First-principles data

compound, case, functional, remark, "segregation energy per Dy atom from the film center, negative if favored [eV per Dy]"
polar o-phase (Pca21) Hf0.5Zr0.5O2 (100) film with 6 layers of metal ions and vacuum on both sides, "P along c, Hf and Zr in alternate planes, 1×2 periodicity, bare slab, doping 2 Dy_Hf and 1 V_O per 51 Å², dopant sites in the second cation plane from the face with the lower vacuum level before doping", r2SCAN on r2SCAN+rVV10 geometries, the same calculation in r2SCAN+rVV10 missed its lab check; the doped film is only metastable; the doped film is only metastable with the dopants in the middle; includes a rearrangement of a face with the dopants in the middle, -0.040